Calculated properties

UPm₂Tl₂S₆ [C2/m, monoclinic]
functional: r²SCAN+rVV10 shifted to the HSE06 gap
refractive index extrapolated to infinite wavelength: 2.31
high-frequency relative permittivity: 5.34
refractive index at 589 nm: 2.42
zero-frequency electronic birefringence Δn(0): 0.073
birefringence Δn at 589 nm: 0.098
absorption threshold for vertical transitions at α = 1 μm⁻¹: 2.65 eV

cisplatin (PtN₂H₆Cl₂)
functional: r²SCAN+rVV10 shifted to the HSE06 gap
refractive index extrapolated to infinite wavelength: 1.86
high-frequency relative permittivity: 3.46
refractive index at 589 nm: 1.90
zero-frequency electronic birefringence Δn(0): 0.056
birefringence Δn at 589 nm: 0.055
Abbe value: 31
observed: refractive index 1.79 (single crystal, middle principal value, isomer with NH3 trans to Cl)

CrScO₄ [C222₁, orthorhombic]
functional: r²SCAN+U shifted to the HSE06 gap
refractive index extrapolated to infinite wavelength: 2.25
high-frequency relative permittivity: 5.07
refractive index at 589 nm: 2.66
zero-frequency electronic birefringence Δn(0): 0.129
birefringence Δn at 589 nm: 0.213
absorption threshold for vertical transitions at α = 1 μm⁻¹: 1.91 eV

hexagonal InMnO₃ [P6₃cm, hexagonal]
functional: r²SCAN+U shifted to the HSE06 gap
refractive index extrapolated to infinite wavelength: 2.15
high-frequency relative permittivity: 4.63
refractive index at 589 nm: 2.28
zero-frequency electronic birefringence Δn(0): 0.107
birefringence Δn at 589 nm: 0.064
absorption threshold for vertical transitions at α = 1 μm⁻¹: 2.50 eV

Ta₂MnS₆ [P1̄, triclinic]
functional: r²SCAN+rVV10 shifted to the HSE06 gap
refractive index extrapolated to infinite wavelength: 3.33
high-frequency relative permittivity: 11.1
refractive index at 589 nm: 3.76
zero-frequency electronic birefringence Δn(0): 0.995
birefringence Δn at 589 nm: 1.693
absorption threshold for vertical transitions at α = 1 μm⁻¹: 0.82 eV

ErTbCF₂ [P3m1, trigonal]
functional: r²SCAN shifted to the HSE06 gap
refractive index extrapolated to infinite wavelength: 2.49
high-frequency relative permittivity: 6.18
refractive index at 589 nm: 3.22
zero-frequency electronic birefringence Δn(0): 0.255
birefringence Δn at 589 nm: 0.992
absorption threshold for vertical transitions at α = 1 μm⁻¹: 2.10 eV

PbKBrF₂ [Cmcm, orthorhombic]
functional: r²SCAN shifted to the HSE06 gap
refractive index extrapolated to infinite wavelength: 1.81
high-frequency relative permittivity: 3.26
refractive index at 589 nm: 1.85
zero-frequency electronic birefringence Δn(0): 0.032
birefringence Δn at 589 nm: 0.038
Abbe value: 27

KCdIrCl6 [P312]
functional: r²SCAN+rVV10 shifted to the HSE06 gap
refractive index extrapolated to infinite wavelength: 1.82
high-frequency relative permittivity: 3.31
refractive index at 589 nm: 1.86
zero-frequency electronic birefringence Δn(0): 0.046
birefringence Δn at 589 nm: 0.054
Abbe value: 30

CaLaPS [R3m]
functional: r²SCAN+rVV10 shifted to the HSE06 gap
refractive index extrapolated to infinite wavelength: 2.74
high-frequency relative permittivity: 7.52
refractive index at 589 nm: 3.41
zero-frequency electronic birefringence Δn(0): 0.096
birefringence Δn at 589 nm: 0.110
absorption threshold for vertical transitions at α = 1 μm⁻¹: 1.83 eV

Eu2SiO4 [Pnma]
functional: r²SCAN shifted to the HSE06 gap
refractive index extrapolated to infinite wavelength: 1.95
high-frequency relative permittivity: 3.81
refractive index at 589 nm: 2.05
zero-frequency electronic birefringence Δn(0): 0.028
birefringence Δn at 589 nm: 0.039
absorption threshold for vertical transitions at α = 1 μm⁻¹: 2.43 eV
observed: Eu2SiO4 (phase not stated): refractive index 1.86 (at 589 nm, greatest principal value)

RhNaKF₆ [P312, trigonal]
functional: r²SCAN shifted to the HSE06 gap
refractive index extrapolated to infinite wavelength: 1.51
high-frequency relative permittivity: 2.27
refractive index at 589 nm: 1.54
zero-frequency electronic birefringence Δn(0): 0.024
birefringence Δn at 589 nm: 0.041
absorption threshold for vertical transitions at α = 1 μm⁻¹: 2.44 eV

GaMgBiS₄ [Imma, orthorhombic]
functional: r²SCAN shifted to the HSE06 gap
refractive index extrapolated to infinite wavelength: 2.79
high-frequency relative permittivity: 7.81
refractive index at 589 nm: 3.23
zero-frequency electronic birefringence Δn(0): 0.109
birefringence Δn at 589 nm: 0.169
absorption threshold for vertical transitions at α = 1 μm⁻¹: 1.96 eV